One impact of a neutral 25 eV C atom on bare Si(100), with buckled dimers (p(2×2)) (incident along the normal, on a line that passes 1.79 Å from Si at the top and 0.84 Å from Si 1.4 Å below the top, slab at 0 K, depths below the host's highest atom, negative above it) was studied in r2SCAN molecular dynamics (remark: one trajectory, not a mean), where its E_kin,proj(t = 0.4 fs) equals 25.31 eV, its E_kin,proj(t = 3.6 fs) equals 25.72 eV, its E_kin,proj(t = 6.6 fs) equals 26.46 eV, its E_kin,proj(t = 9.7 fs) equals 27.53 eV, its E_kin,proj(t = 12.6 fs) equals 28.59 eV and its E_kin,proj(t = 15.6 fs) equals 27.26 eV.